Calculated properties

formula	case	method	remark	result
HfCp2Me2 adsorbed on α-cristobalite SiO2(101) with 4.9 single silanols per nm²	coverage 0.61 per nm², intact	r2SCAN+rVV10	this method missed its lab check	adsorption energy (negative if bound) -0.86 eV
the gas-phase reaction WF6 + cyclo[OSiH2OSiH2OSiH2OSiH2] → W(OSiH2OSiH2OSiH2OSiH2F)F5	second reactant: a molecular model of a siloxane ring of four Si; surface modeled: silica	ωB97X-D3(BJ)	-	tungsten–fluorine distance across the broken bond in the product 3.66 angstrom; Mayer bond order between the formerly bonded W and F atoms in the product 0.00; product W-O bond length (bond formed by the reaction) 1.81 angstrom; W-O Mayer BO (bond formed, product) 1.29; product Si-F bond length (bond formed by the reaction) 1.61 angstrom; Si-F Mayer BO (bond formed, product) 1.02